Simulation summary

Compound, Space group, Functional, Mean electron effective mass [electron masses]
BaSrPb2O6, Imm2, PBEsol, 0.45